Simulation summary

Task: estimate the HISS+SOC result for the (11-20) surface of Cs5CuBi2 (R-3m) (6.4 Å film) (remark: doubtful: the gap is so narrow that the bands may be crossed or inverted).
Answer: computed electronic band gap 0.08 eV

Q: What does optB86b-vdW give for Ni1 Ru2 Ti1 (P4/mmm)?
A: The computed electronic band gap is 0.00 eV.

Q: What does HSEsol+SOC give for C4 Hf1 W3 (C2/m)?
A: The computed electronic band gap is 0.00 eV.

Q: What does hybrid DFT (HSE06) give for Ge3Si2C (P3m1)?
A: The computed electronic band gap is 0.00 eV.

Task: estimate the HSE12 result for Al2 In1 P2 Sb1(11-20) (P3m1) (4.1 Å thick).
Answer: computed electronic band gap 2.70 eV

Task: estimate the HISS result for Sc3 Se1(100) (I-4) (11.0 Å thick).
Answer: computed electronic band gap 0.00 eV

Q: What does WC give for Al1 As1 Ga1 Sb1 (Pmc2_1) (remark: doubtful: the gap is so narrow that the bands may be crossed or inverted)?
A: The computed electronic band gap is 0.14 eV.

Q: What does DFT-PBEsol give for the (110) surface of HfNbMnCo (F-43m) (4.3 Å film)?
A: The computed electronic band gap is 0.00 eV.

Q: What does DFT (LDA) give for Cu2 Fe1 Pt1(110) (P4mm) (7.6 Å thick)?
A: The computed electronic band gap is 0.00 eV.

Task: estimate the DFT (LDA) result for Ca3 Zn1 (Pnma).
Answer: computed electronic band gap 0.00 eV

Task: estimate the HSE12s result for B1 P2 Ru3 Sc3(10-10) (P-62m) (16.9 Å thick).
Answer: computed electronic band gap 0.00 eV

Task: estimate the hybrid DFT (HSE06) result for the (010) surface of Ba2In2Bi2P (C2/m) (8.6 Å film).
Answer: computed electronic band gap 0.00 eV

Q: What does hybrid DFT (HSE06) give for Ag1 Sb5 Sn4(100) (I4/mmm) (8.5 Å thick)?
A: The computed electronic band gap is 0.00 eV.

Q: What does hybrid DFT (HSE06) give for the (11-20) surface of YNi4GaAl2 (R-3m) (4.0 Å film)?
A: The computed electronic band gap is 0.00 eV.

Q: What does DFT (r2SCAN) give for In1 Np2 Rh2(100) (P4/mbm) (3.7 Å thick)?
A: The computed electronic band gap is 0.00 eV.

Q: What does hybrid DFT (HSE06) give for the (100) surface of SrZn2AlSi (I4mm) (6.4 Å film)?
A: The computed electronic band gap is 0.00 eV.